Relaxed structures from a DFT study of interstitial Si in Ga3AlP4 (P-43m)

They can include metastable forms and reference structures, such as a clean host or a free molecule. Learned potentials proposed many of the starting structures, and made any amorphous part.

A periodic cell (Al6Ga18P24Si, charge +2), relaxed in r2SCAN with forces of up to 0.11 eV/Å left:
49
Lattice="-5.4595 -5.4595 5.4595 -5.4595 5.4595 5.4595 -5.4595 0 -10.9189" pbc="T T T"
P -6.832 1.312 -6.857
Ga -8.211 2.708 -5.599
Ga -8.22 -2.75 -5.473
Al -5.509 0.021 -5.42
P -9.598 -4.081 -4.113
P -6.808 -1.44 -4.118
P -9.56 1.341 -4.08
P -4.064 1.303 -4.095
Ga -10.954 -2.745 -2.733
Ga -8.204 -0.179 -2.727
Ga -2.718 -0.027 -2.686
Ga -11.087 2.708 -2.726
Si -8.196 2.715 -2.71
P -4.093 -1.385 -1.353
P -6.836 1.336 -1.364
P -9.555 4.073 -1.362
P -6.804 -4.082 -1.333
P -9.587 -1.443 -1.329
P -12.341 1.305 -1.346
Ga -8.18 -2.753 0.03
Al -10.886 0.021 -0.026
Al -5.431 -0.072 0.053
Ga -8.188 2.707 0.166
P -1.408 -1.364 1.336
P -12.294 -1.384 1.377
P -6.84 -1.388 1.387
P -9.569 1.317 1.416
P -4.116 1.344 1.37
P -6.804 4.097 1.408
Ga -5.471 -2.756 2.738
Ga -10.769 -2.748 2.745
Ga -2.772 -0.034 2.714
Ga -13.652 0.146 2.726
Ga -5.47 2.689 2.741
Ga -8.171 -0.034 2.766
Ga -10.907 2.719 2.754
P -6.83 -4.105 4.109
P -9.529 -1.366 4.144
P -4.105 -1.388 4.091
P -6.827 1.342 4.111
P -4.134 4.097 4.071
Al -5.507 -0.069 5.43
Ga -8.191 -2.768 5.482
Al -10.923 -0.018 5.474
Ga -8.21 2.69 5.461
Al -5.478 5.443 5.457
P -6.845 -1.385 6.834
P -9.574 1.351 6.828
Ga -8.224 -0.027 8.162

A periodic cell (Al6Ga18P24Si, charge +1, atomic moments summing to 0.4 μB), relaxed in r2SCAN with forces of up to 0.15 eV/Å left:
49
Lattice="-5.4595 -5.4595 5.4595 -5.4595 5.4595 5.4595 -5.4595 0 -10.9189" pbc="T T T"
P -7.012 1.194 -6.734
Ga -8.098 -2.904 -5.796
Ga -8.237 2.771 -5.477
Al -5.519 -0.06 -5.434
Al -10.779 -0.201 -5.329
P -9.55 -4.086 -4.089
P -6.886 -1.494 -4.063
P -4.14 1.318 -4.109
P -9.568 1.445 -4.101
Si -9.164 -1.766 -3.723
Ga -10.94 2.778 -2.776
Ga -2.766 -0.047 -2.742
Ga -11.243 -2.916 -2.628
Ga -8.117 0.298 -2.642
P -12.191 1.204 -1.542
P -9.536 -1.481 -1.435
P -4.107 -1.429 -1.387
P -9.586 4.079 -1.36
P -6.726 1.466 -1.282
Ga -8.191 -2.828 -0.02
Al -5.454 -0.066 -0.003
Al -10.883 -0.045 -0.045
Al -0.04 0 -0.045
Ga -8.21 2.747 0.032
P -12.28 -1.378 1.32
P -6.865 -1.411 1.318
P -1.391 -1.368 1.322
P -9.535 1.313 1.348
P -4.136 1.333 1.347
P -6.835 4.065 1.392
Ga -5.525 -2.809 2.648
Ga -10.888 -2.705 2.69
Ga -2.819 -0.076 2.654
Ga -13.647 -0.034 2.728
Ga -8.139 -0.017 2.74
Ga -10.919 2.622 2.748
Ga -5.495 2.665 2.756
P -4.127 -1.476 3.979
P -6.87 -4.133 4.051
P -9.542 -1.374 4.062
P -12.282 1.28 4.102
P -4.128 4.091 4.069
P -6.74 1.244 4.162
Ga -8.248 -2.801 5.402
Ga -8.161 2.66 5.409
Al -10.918 -0.074 5.459
P -6.912 -1.475 6.801
P -9.568 1.333 6.771
Ga -8.255 -0.074 8.099

A periodic cell (Al6Ga18P24Si, charge +1, atomic moments summing to 0.5 μB), relaxed in r2SCAN with forces of up to 0.27 eV/Å left:
49
Lattice="-5.4595 -5.4595 5.4595 -5.4595 5.4595 5.4595 -5.4595 0 -10.9189" pbc="T T T"
Ga -8.088 -0.04 -8.181
P -6.776 1.367 -6.85
P -9.505 -1.322 -6.828
P -9.494 4.029 -6.849
Ga -8.207 -2.759 -5.461
Al -10.885 0.024 -5.468
Al -5.462 -0.037 -5.494
Ga -8.145 2.694 -5.461
P -9.626 -4.16 -4.192
P -6.814 -1.395 -4.116
P -12.252 -1.305 -4.08
P -9.51 1.355 -4.106
P -12.261 4.019 -4.073
Ga -10.887 -2.749 -2.791
Ga -8.155 -0.012 -2.77
Ga -2.821 0.491 -2.752
Ga -13.608 -0.019 -2.677
Ga -10.87 2.686 -2.725
P -6.861 -4.111 -1.382
P -4.063 -1.484 -1.421
P -9.549 -1.348 -1.433
P -12.274 1.374 -1.362
P -6.782 1.351 -1.415
P -9.529 4.074 -1.372
Ga -8.169 -2.659 -0.076
Al -5.398 -0.002 -0.073
Al -10.929 -0.031 -0.044
Ga -8.206 2.638 -0.048
P -9.657 -3.943 1.242
P -3.922 1.251 1.25
P -12.314 -1.331 1.343
P -6.785 -1.333 1.308
P -9.561 1.31 1.321
P -6.791 3.934 1.327
Ga -5.195 2.556 2.618
Ga -10.963 -2.643 2.721
Ga -5.412 -2.615 2.711
Ga -13.707 0.017 2.684
Ga -8.175 0.006 2.697
Ga -10.939 2.646 2.665
Si -7.234 3.96 3.569
P -6.776 -3.863 4.124
P -9.566 -1.321 4.098
P -6.817 1.394 4.061
Al -5.581 5.348 5.304
Ga -8.168 -2.597 5.485
Al -10.964 0.003 5.469
Ga -8.259 2.585 5.657
P -9.636 1.268 6.934

A periodic cell (Al6Ga18P24Si), relaxed in r2SCAN with forces of up to 0.25 eV/Å left:
49
Lattice="-5.4595 -5.4595 5.4595 -5.4595 5.4595 5.4595 -5.4595 0 -10.9189" pbc="T T T"
Ga -8.126 -0.021 -8.179
P -9.504 -1.358 -6.834
P -6.823 1.4 -6.822
Ga -8.146 -2.715 -5.507
Ga -8.246 2.72 -5.508
Al -10.884 -0.037 -5.447
Al -5.427 0.083 -5.445
P -9.535 -4.04 -4.17
P -6.767 -1.387 -4.16
P -12.256 -1.363 -4.06
P -9.519 1.327 -4.096
P -12.206 4.086 -4.088
Ga -8.159 -0.099 -2.792
Ga -10.899 -2.746 -2.737
Ga -13.629 -0.014 -2.718
Ga -10.866 2.685 -2.733
Ga -2.666 0.112 -2.642
P -9.583 4.357 -1.58
P -6.771 -4.027 -1.4
P -9.515 -1.403 -1.38
P -4.005 -1.388 -1.375
P -6.714 1.192 -1.435
P -12.23 1.339 -1.348
Ga -8.158 -2.736 0.019
Al -10.95 -0.136 -0.012
Al -5.36 -0.103 0.012
Al -16.34 -0.004 -0.022
Ga -8.176 1.906 0.144
P -8.826 4.011 0.423
Si -6.78 4.291 1.335
P -9.551 -4.022 1.426
P -12.346 -1.413 1.355
P -6.763 -1.411 1.376
P -4.061 1.297 1.393
P -9.666 0.977 1.59
Ga -13.554 0.152 2.611
Ga -5.549 2.647 2.635
Ga -10.841 2.759 2.685
Ga -10.929 -2.662 2.76
Ga -5.402 -2.747 2.755
Ga -8.109 -0.203 2.869
P -4.152 4.059 4.019
P -6.796 1.298 4.118
P -6.781 -4.018 4.185
P -9.541 -1.434 4.207
Al -10.813 0.121 5.407
Ga -8.103 2.727 5.461
Ga -8.17 -2.755 5.569
P -9.467 1.409 6.843

A periodic cell (Al12Ga36P48Si), relaxed in r2SCAN:
97
Lattice="5.4595 10.9189 5.4595 5.4595 5.4595 -10.9189 -5.4595 10.9189 -5.4595" pbc="T T T"
P 1.371 14.97 -12.285
P 4.096 17.739 -12.279
Ga 2.733 13.629 -10.919
Al 0.024 16.276 -10.864
Al 5.461 16.379 -10.909
Ga 2.725 19.092 -10.922
Al 5.464 21.822 -10.911
Ga 2.903 8.1 -10.749
P 3.912 10.016 -9.715
P 1.267 12.359 -9.563
P 4.083 15.014 -9.56
P 1.354 17.736 -9.567
P -1.408 14.992 -9.517
P 6.816 17.744 -9.545
P 4.092 20.463 -9.546
P 6.827 23.176 -9.545
Si 4.86 6.998 -8.842
Ga 5.417 9.088 -8.254
Ga -0.061 13.672 -8.153
Ga 5.459 13.679 -8.185
Ga 2.733 16.386 -8.188
Ga 5.484 19.123 -8.153
Ga 2.726 21.827 -8.18
Ga 5.451 24.523 -8.189
Ga 2.601 11.101 -8.14
Ga 8.165 21.802 -8.15
P 4.031 6.56 -6.764
P 1.383 9.555 -6.842
P -1.39 12.281 -6.8
P 4.08 12.343 -6.799
P 1.35 15.029 -6.83
P 6.831 15.018 -6.813
P 4.101 17.742 -6.818
P 1.359 20.46 -6.828
P 4.098 23.174 -6.81
P 6.933 9.779 -6.726
P 6.879 20.411 -6.747
Ga 2.774 8.167 -5.507
Al 0.009 10.919 -5.475
Ga 8.18 13.616 -5.459
Al -0.011 16.375 -5.464
Ga 2.731 19.101 -5.459
Al 5.471 21.798 -5.461
Al 5.437 11.01 -5.398
Ga -2.755 13.644 -5.421
Ga 2.713 13.69 -5.437
Al 5.466 16.382 -5.447
Ga 2.727 24.517 -5.434
P 1.39 6.813 -4.13
P -1.32 9.522 -4.139
P 4.1 9.551 -4.118
P -3.952 12.03 -4.147
P 1.355 12.289 -4.103
P 9.523 14.95 -4.08
P -1.378 15.022 -4.084
P 4.093 15.024 -4.079
P 1.368 17.722 -4.113
P 4.094 20.461 -4.087
P 6.813 12.311 -4.044
P 6.827 17.708 -4.048
Ga 0.039 8.202 -2.793
Ga -2.654 16.49 -2.753
Ga 0.032 19.1 -2.76
Ga 2.712 5.458 -2.715
Ga 5.454 8.182 -2.738
Ga -2.635 10.803 -2.688
Ga 2.714 10.906 -2.746
Ga -0.004 13.647 -2.729
Ga 5.398 13.614 -2.699
Ga 8.055 16.203 -2.685
Ga 2.725 16.376 -2.72
Ga 5.458 19.095 -2.727
Ga 2.729 21.817 -2.715
P -1.366 6.893 -1.455
P 4.088 6.828 -1.367
P 1.355 9.562 -1.38
P 4.061 12.243 -1.353
P 1.361 15.004 -1.362
P 4.099 17.731 -1.358
P -1.311 17.776 -1.357
P 1.374 20.424 -1.391
P 1.337 4.095 -1.339
P 6.728 14.909 -1.29
Al 0.027 5.624 -0.102
Ga 2.748 8.227 -0.014
Al 5.464 10.908 0.002
Ga 2.723 13.638 0.01
Al 5.432 16.361 0.027
Ga 2.726 19.079 0
Al -0.015 21.746 -0.019
P 1.383 6.883 1.352
P 4.105 9.561 1.368
P 6.82 12.259 1.385
P 4.076 15.003 1.389
Ga 2.732 10.922 2.73
Ga 5.454 13.635 2.731
P 4.128 12.252 4.086

A periodic cell (Al12Ga36P48Si), relaxed in r2SCAN:
97
Lattice="5.4595 10.9189 5.4595 5.4595 5.4595 -10.9189 -5.4595 10.9189 -5.4595" pbc="T T T"
P 1.332 17.734 -15.014
Ga 0.002 13.709 -13.677
P 1.369 15.041 -12.293
P 4.087 17.738 -12.276
Al 0.057 11.021 -11.012
Al 5.444 10.937 -10.908
Ga 2.739 13.669 -10.937
Al -0.009 16.389 -10.93
Ga 2.723 19.11 -10.922
Al 5.462 21.85 -10.914
P 4.078 9.561 -9.557
P 1.38 12.327 -9.574
P 4.119 14.999 -9.582
P 1.37 17.732 -9.558
P 4.096 20.479 -9.569
P 6.814 23.229 -9.558
P -1.361 15.038 -9.547
P 6.8 17.728 -9.514
Ga 2.801 21.987 -8.325
Ga 2.728 5.47 -8.188
Ga 5.448 8.197 -8.193
Ga 2.691 10.912 -8.205
Ga 8.183 10.946 -8.161
Ga 5.451 13.628 -8.19
Ga -0.006 13.652 -8.194
Ga 2.719 16.308 -8.24
Ga 0.008 19.096 -8.204
Ga 5.463 19.154 -8.176
Ga -2.713 11.05 -8.105
P 1.284 20.765 -7.071
P 1.278 9.539 -6.891
P 6.849 14.985 -6.858
P 4.182 17.592 -6.894
P 4.101 23.288 -6.867
P 4.082 6.847 -6.822
P 6.817 9.558 -6.823
P 4.074 12.265 -6.832
P 1.367 14.999 -6.826
P 6.85 20.497 -6.841
P -1.359 12.376 -6.742
Ga 2.723 2.766 -5.451
Ga 2.689 8.22 -5.491
Al -0.012 10.922 -5.468
Al 5.45 10.917 -5.467
Ga 2.732 13.633 -5.456
Ga 8.211 13.673 -5.489
Al -0.066 16.263 -5.451
Ga 8.181 19.106 -5.461
Al 0.009 5.462 -5.444
Ga -2.781 13.672 -5.416
Al 5.526 16.293 -5.446
Ga 2.734 18.311 -5.313
P 2.032 20.387 -5.072
P 6.808 12.345 -4.166
P 1.369 6.844 -4.092
P -1.375 9.558 -4.106
P 4.081 9.564 -4.096
P 1.363 12.277 -4.098
P 4.106 14.985 -4.083
P 9.541 15.049 -4.116
P 6.819 17.727 -4.107
Si 4.082 20.68 -4.136
P -1.426 14.986 -4.047
P 1.251 17.384 -3.877
Ga -2.726 5.484 -2.752
Ga 0.036 19.126 -2.759
Ga 5.332 19.052 -2.829
Ga -0.015 2.797 -2.704
Ga 2.744 5.489 -2.718
Ga -0.008 8.199 -2.735
Ga -2.73 10.93 -2.74
Ga 2.732 10.932 -2.714
Ga -0.01 13.626 -2.723
Ga 5.466 13.634 -2.711
Ga 2.766 16.194 -2.572
P -1.368 6.836 -1.371
P 1.367 9.554 -1.369
P 6.818 15.032 -1.371
P -1.346 17.762 -1.364
P 1.375 20.5 -1.378
P 1.364 4.143 -1.345
P 4.13 6.833 -1.331
P 4.06 12.32 -1.34
P 1.326 14.929 -1.271
P 4.082 17.707 -1.345
Ga 2.729 8.197 0.007
Al 0.011 10.923 -0.005
Al 5.448 11.003 0.036
Ga 2.719 19.113 -0.016
Ga 2.71 13.623 0.068
P 4.096 9.563 1.348
P 1.364 6.829 1.364
P 6.806 12.386 1.405
P 4.083 15.037 1.365
Ga 2.739 10.914 2.73
P 4.091 12.301 4.087
Al 5.448 10.921 5.436

A periodic cell (Al6Ga18P24Si, charge -1, atomic moments summing to 0.4 μB), relaxed in r2SCAN with forces of up to 0.32 eV/Å left:
49
Lattice="-5.4595 -5.4595 5.4595 -5.4595 5.4595 5.4595 -5.4595 0 -10.9189" pbc="T T T"
Si -6.059 -0.898 -8.677
Ga -8.233 0.119 -8.103
P -9.568 4.103 -6.773
P -6.844 1.474 -6.733
Ga -8.176 -2.72 -5.476
Al -10.884 -0.031 -5.459
Al -5.433 -0.015 -5.531
Ga -8.185 2.808 -5.366
P -6.808 -1.357 -4.174
P -9.546 -4.078 -4.114
P -12.27 -1.362 -4.093
P -9.491 1.298 -4.087
Ga -10.915 -2.735 -2.725
Ga -13.656 -0.041 -2.717
Ga -8.124 -0.041 -2.734
Ga -2.738 -0.003 -2.739
Ga -5.438 2.708 -2.731
Ga -10.793 2.489 -2.56
P -4.168 -1.452 -1.507
P -9.529 -1.379 -1.377
P -6.759 1.333 -1.362
P -12.301 1.255 -1.293
P -9.438 3.989 -1.257
Ga -8.164 -2.744 -0.021
Al -10.896 -0.061 0.029
Al -5.361 -0.027 -0.037
Ga -8.073 2.68 0.074
P -2.079 -0.943 0.584
P -9.547 -4.096 1.331
P -6.787 -1.355 1.284
P -12.269 -1.346 1.442
P -9.519 1.32 1.352
P -4.105 1.428 1.37
P -6.785 4.111 1.403
Ga -5.441 -2.686 2.646
Ga -10.973 2.684 2.615
Ga -8.155 -0.054 2.691
Ga -5.445 2.769 2.749
Ga -13.689 -0.021 2.763
P -6.806 -4.01 3.997
P -6.769 1.289 4.034
P -9.533 -1.375 4.082
P -4.081 -1.374 4.061
P -12.285 1.356 4.069
Ga -8.302 2.532 5.254
Al -5.488 -5.382 5.39
Ga -8.16 -2.723 5.443
Al -10.92 -0.018 5.439
P -9.553 1.316 6.81

A periodic cell (Al6Ga18P24Si, charge -1, atomic moments summing to 0.4 μB), relaxed in r2SCAN with forces of up to 0.25 eV/Å left:
49
Lattice="-5.4595 -5.4595 5.4595 -5.4595 5.4595 5.4595 -5.4595 0 -10.9189" pbc="T T T"
Ga -8.287 0.26 -7.963
P -9.478 -1.416 -6.836
P -9.561 4.072 -6.769
P -6.75 1.418 -6.707
Al -10.886 -5.348 -5.484
Ga -8.125 -2.791 -5.461
Al -10.866 -0.079 -5.469
Al -5.395 -0.057 -5.441
Ga -8.188 2.718 -5.375
Si -11.874 3.348 -4.419
P -9.492 -4.116 -4.065
P -6.722 -1.469 -4.109
P -12.236 -1.421 -4.095
P -9.44 1.212 -4.06
P -4.043 1.326 -4.099
Ga -10.874 -2.764 -2.724
Ga -13.619 -0.092 -2.728
Ga -8.057 -0.117 -2.726
Ga -2.678 -0.01 -2.72
Ga -5.413 2.672 -2.729
Ga -10.766 2.522 -2.583
P -3.984 -1.471 -1.365
P -9.483 -1.426 -1.367
P -6.724 1.285 -1.364
P -12.253 1.232 -1.313
P -9.479 4.027 -1.331
Ga -8.121 -2.827 -0.055
Al -10.872 -0.104 0.019
Al -5.296 -0.035 0.003
Ga -8.113 2.644 0.003
P -2.055 -0.262 0.92
P -6.733 -1.443 1.217
P -9.492 1.27 1.331
P -12.242 -1.414 1.409
P -4.184 1.508 1.418
P -6.838 4.09 1.35
Ga -5.364 -2.718 2.608
Ga -8.123 -0.177 2.585
Ga -13.605 -0.059 2.736
Ga -10.813 2.657 2.712
Ga -5.536 2.787 2.772
P -6.761 1.124 3.914
P -6.724 -4.016 3.965
P -9.498 -1.418 4.055
P -12.213 1.293 4.055
Ga -8.144 2.367 5.292
Ga -8.132 -2.783 5.442
Al -10.886 -0.086 5.433
P -9.529 1.236 6.799

A periodic cell (Al12Ga36P48Si, charge -1, atomic moments summing to 0.4 μB), relaxed in r2SCAN with forces of up to 0.15 eV/Å left:
97
Lattice="5.4595 10.9189 5.4595 5.4595 5.4595 -10.9189 -5.4595 10.9189 -5.4595" pbc="T T T"
P 1.33 17.746 -15.007
Ga 0.083 13.535 -13.619
Ga 2.704 16.391 -13.632
P 1.361 15.003 -12.271
P 4.085 17.759 -12.284
P 4.075 23.213 -12.289
Ga 2.731 8.328 -11.01
Ga -2.716 13.612 -10.885
Ga 2.725 13.639 -10.915
Al 0.014 16.37 -10.887
Al 5.441 16.384 -10.917
Ga 2.722 19.127 -10.924
P 4.083 15.005 -9.564
P 6.81 17.748 -9.564
P 1.36 17.758 -9.565
P 4.082 20.495 -9.563
P 4.072 9.571 -9.533
P 1.346 12.282 -9.546
P -1.367 15.011 -9.536
Ga 5.438 8.186 -8.177
Ga 2.709 10.938 -8.164
Ga 8.181 10.925 -8.195
Ga -0.013 13.641 -8.165
Ga 5.473 13.602 -8.246
Ga 2.708 16.38 -8.219
Ga 8.162 16.38 -8.177
Ga 5.447 19.118 -8.202
Ga 2.72 21.847 -8.181
Ga 2.885 5.308 -7.968
Ga -0.16 8.391 -8.017
P 6.78 14.962 -6.881
P 4.046 17.74 -6.885
P 6.814 20.566 -6.916
P 6.807 9.571 -6.827
P -1.399 12.297 -6.801
P 4.093 12.298 -6.823
P 1.36 15.021 -6.825
P 1.356 20.475 -6.822
P 4.103 23.176 -6.798
P 4.13 6.849 -6.734
P 1.363 9.618 -6.741
Ga -2.762 8.234 -5.452
Al 5.454 10.938 -5.453
Al 0.001 16.382 -5.453
Al 5.449 16.401 -5.542
Al 0 5.477 -5.439
Ga 2.72 8.202 -5.417
Al -0.016 10.972 -5.412
Ga -2.761 13.661 -5.446
Ga 2.754 13.689 -5.45
Ga 8.192 13.678 -5.445
Al 10.827 16.375 -5.4
Ga 2.738 19.119 -5.449
Al 5.436 21.799 -5.421
Si 7.677 16.908 -4.574
P 6.136 18.492 -4.497
P 1.355 6.837 -4.07
P -1.381 9.581 -4.078
P 4.093 9.576 -4.081
P 1.37 12.332 -4.081
P 6.822 12.301 -4.093
P -1.379 15.023 -4.097
P 4.124 15.067 -4.093
P 1.351 17.764 -4.093
P 9.663 14.873 -4.005
P 3.954 20.586 -4.032
Ga 2.727 5.462 -2.716
Ga -0.01 8.21 -2.717
Ga 5.461 8.193 -2.73
Ga 2.727 10.946 -2.725
Ga -0.008 13.673 -2.722
Ga 5.472 13.679 -2.73
Ga 2.737 16.413 -2.734
Ga -0.018 19.125 -2.724
Ga 2.618 21.905 -2.691
P 1.345 4.088 -1.388
P -1.37 6.827 -1.375
P 4.1 6.831 -1.36
P 1.361 9.578 -1.364
P 4.092 12.31 -1.368
P 1.365 15.038 -1.377
P 6.817 14.98 -1.279
P 4.07 17.765 -1.316
P 1.299 20.51 -1.33
Al -0.018 5.436 -0.022
Ga 2.723 8.193 -0.006
Al 5.441 10.917 -0.012
Ga 2.712 13.657 -0.005
Al -0.011 16.387 -0.018
P 1.361 6.785 1.31
P 6.788 12.295 1.343
P 4.093 15.021 1.337
P 1.395 17.728 1.319
P 4.073 9.568 1.361
Ga 5.445 13.647 2.682
Ga 2.751 16.404 2.663
P 4.09 12.317 4.075

A periodic cell (Al12Ga36P48Si, charge -1, atomic moments summing to 0.4 μB), relaxed in r2SCAN:
97
Lattice="5.4595 10.9189 5.4595 5.4595 5.4595 -10.9189 -5.4595 10.9189 -5.4595" pbc="T T T"
Ga 2.736 10.959 -13.627
P 1.37 15.008 -12.296
P 4.052 17.791 -12.272
Al 0.003 10.928 -10.917
Ga 2.734 13.651 -10.926
Al 0.005 16.366 -10.933
Al 5.438 16.423 -10.937
Ga 2.674 19.125 -10.895
Al 5.441 21.866 -10.905
P 4.093 9.557 -9.568
P 1.37 12.286 -9.558
P -1.364 15.016 -9.559
P 4.091 15.059 -9.611
P 4.078 20.485 -9.553
P 1.406 17.679 -9.536
P 6.804 17.762 -9.546
Ga 5.455 13.713 -8.292
Ga 0.028 8.196 -8.192
Ga 5.451 8.177 -8.204
Ga -2.699 10.924 -8.183
Ga 2.748 10.924 -8.18
Ga 8.122 10.935 -8.214
Ga 0.009 13.654 -8.189
Ga 2.756 16.343 -8.191
Ga 8.181 16.393 -8.186
Ga 5.444 19.122 -8.181
Ga 2.723 21.844 -8.186
Ga 5.457 24.571 -8.2
Ga 0.106 19.001 -8.067
P 4.11 6.642 -7.006
P 4.118 12.395 -6.936
P 6.812 15.017 -6.853
P 1.404 9.512 -6.821
P 6.771 9.585 -6.816
P -1.317 12.264 -6.813
P 1.363 15.023 -6.82
P 4.087 17.746 -6.824
P 1.383 20.49 -6.786
P 6.824 20.489 -6.828
P 4.095 23.21 -6.826
Ga 2.722 7.911 -5.639
Ga 2.727 2.74 -5.469
Ga -2.716 8.196 -5.464
Al 5.436 11.059 -5.495
Ga -2.71 13.632 -5.476
Ga 8.18 13.618 -5.514
Al 5.446 16.367 -5.476
Ga 8.185 19.108 -5.465
Al 0.087 10.922 -5.418
Ga 2.713 13.633 -5.447
Al -0.006 16.364 -5.442
Ga 2.742 19.114 -5.442
P 3.345 10.76 -4.506
Si 4.42 8.91 -4.417
P 9.564 14.952 -4.186
P 1.333 6.779 -4.109
P -1.35 9.572 -4.107
P -4.086 12.285 -4.114
P 6.836 12.306 -4.091
P 4.082 15.015 -4.096
P -1.442 15.076 -4.112
P 1.361 17.747 -4.097
P 6.812 17.728 -4.128
P 4.111 20.474 -4.093
P 1.182 12.479 -4.014
Ga 8.178 16.275 -2.859
Ga 0.024 8.213 -2.756
Ga 0.004 2.738 -2.728
Ga 2.734 5.464 -2.733
Ga -2.723 10.926 -2.733
Ga 5.442 13.646 -2.731
Ga -0.139 13.796 -2.684
Ga 2.725 16.385 -2.725
Ga -0.003 19.104 -2.73
Ga 2.553 11.249 -2.477
P 1.376 4.091 -1.37
P -1.338 6.849 -1.365
P 6.819 15.014 -1.387
P -1.382 17.721 -1.401
P 4.101 17.749 -1.374
P 1.376 20.476 -1.379
P 4.088 6.8 -1.319
P 1.355 9.585 -1.346
P 1.344 15.06 -1.338
P 4.114 12.395 -1.226
Al 0.006 5.456 -0.011
Ga 2.739 8.207 -0.003
Al 5.465 10.926 0.035
Al 5.44 16.361 -0.01
Al 0.01 21.836 -0.018
Ga 2.701 13.725 0.075
P 1.352 6.858 1.324
P 4.09 9.564 1.376
P 6.842 12.293 1.376
P 4.087 15.05 1.403
P 1.367 17.759 1.363
P 4.098 12.291 4.089

A periodic cell (Al6Ga18P24Si, charge -2), relaxed in r2SCAN with forces of up to 0.25 eV/Å left:
49
Lattice="-5.4595 -5.4595 5.4595 -5.4595 5.4595 5.4595 -5.4595 0 -10.9189" pbc="T T T"
Si -6.344 -0.945 -8.821
Ga -8.186 0.156 -7.924
P -9.61 4.127 -6.702
P -6.832 1.565 -6.614
Ga -8.23 -2.682 -5.434
Al -10.92 -0.012 -5.395
Al -5.448 0.045 -5.444
Ga -8.222 2.849 -5.283
P -6.869 -1.307 -4.157
P -9.579 -4.04 -4.093
P -12.308 -1.329 -4.031
P -9.542 1.345 -4.011
Ga -10.934 -2.708 -2.685
Ga -13.711 -0.023 -2.658
Ga -8.14 0.01 -2.67
Ga -2.743 -0.021 -2.669
Ga -5.454 2.717 -2.674
Ga -10.9 2.574 -2.538
P -4.259 -1.501 -1.576
P -6.868 -4.102 -1.364
P -9.546 -1.353 -1.338
P -6.726 1.32 -1.279
P -12.348 1.284 -1.245
P -9.515 4.034 -1.24
Ga -8.174 -2.721 0.01
Al -5.217 -0.071 0.041
Al -0.118 0.038 0.031
Al -10.941 -0.054 0.057
Ga -8.113 2.696 0.075
P -2.31 -0.961 0.386
P -6.776 -1.343 1.297
P -9.534 -4.069 1.394
P -9.551 1.317 1.357
P -6.814 4.101 1.434
P -12.294 -1.315 1.514
P -4.064 1.431 1.476
Ga -11.066 2.663 2.573
Ga -5.469 -2.666 2.698
Ga -8.163 -0.058 2.698
Ga -13.754 0.018 2.79
Ga -5.451 2.775 2.8
P -6.822 -3.999 4.059
P -9.544 -1.354 4.126
P -4.135 -1.343 4.123
P -6.793 1.272 4.053
Ga -8.4 2.479 5.193
Ga -8.177 -2.706 5.503
Al -10.956 -0.015 5.477
P -9.6 1.318 6.846

A periodic cell (Al6Ga18P24Si, charge -2), relaxed in r2SCAN with forces of up to 0.15 eV/Å left:
49
Lattice="-5.4595 -5.4595 5.4595 -5.4595 5.4595 5.4595 -5.4595 0 -10.9189" pbc="T T T"
Ga -8.143 -0.167 -8.059
P -6.826 1.362 -6.82
P -9.592 -1.403 -6.694
Al -5.464 0.006 -5.456
Ga -8.052 2.805 -5.375
Al -10.857 5.367 -5.447
Ga -8.224 -2.722 -5.349
P -9.583 -4.115 -4.063
P -6.843 -1.335 -4.075
P -4.077 1.296 -4.088
P -9.493 1.423 -4.087
P -12.25 4.047 -4.066
P -12.207 -1.059 -4.019
Ga -2.666 -0.158 -2.859
Ga -10.977 -2.706 -2.762
Ga -8.207 0.011 -2.718
Ga -10.858 2.747 -2.701
Ga -13.596 0.198 -2.592
Ga -4.863 2.363 -2.123
P -6.902 -3.972 -1.37
P -4.085 -1.404 -1.392
P -9.635 -1.33 -1.371
P -9.53 4.143 -1.371
P -14.854 -1.328 -1.323
P -6.838 1.302 -1.333
P -12.234 1.499 -1.246
Ga -3.192 1.681 -0.394
Ga -8.187 2.727 -0.078
Ga -8.32 -2.718 0.008
Al -5.558 -0.167 0.004
Al -10.963 0.007 0.071
P -6.769 4.057 1.206
P -9.542 1.43 1.31
P -6.942 -1.43 1.407
P -12.148 -1.399 1.507
P -4.241 0.886 1.569
Ga -4.93 3.031 2.281
Ga -13.592 0.001 2.711
Ga -8.049 0.233 2.674
Ga -10.918 2.732 2.71
Ga -5.507 -2.695 2.791
P -6.697 -4.357 3.982
P -9.558 -0.891 4.029
P -6.644 1.572 3.963
Al -5.433 0.178 5.402
Ga -8.137 2.693 5.418
Al -10.987 0.199 5.471
Si -8.679 -1.678 5.96
P -9.553 1.463 6.879
